perovskite bismuth indate in Pna2$_{1}$, at T = 300 K / r2SCAN / cubic forces at classical thermal displacements percent of harmonic 16 / four phonon percent of heat carrying phonons scattering 11 / tunnelling percent of conductivity 15
BaAg$_{2}$SiSe$_{2}$S$_{2}$ in C2 / r2SCAN+rVV10 (remark: without LO-TO splitting) / highest zone-center phonon frequency 510 cm⁻¹
cesium octahydridotriborate (CsB$_{3}$H$_{8}$) in Cmcm / r2SCAN / isochoric specific heat at 298 K 0.693 J/(g K)
TaRu$_{3}$ in I4/mmm / r2SCAN / highest mode slope 1.8 cm-1/GPa / highest mode Gruneisen parameter 2.44 / least Gruneisen parameter of modes from 50 cm-1 2.01 / bulk modulus 294 GPa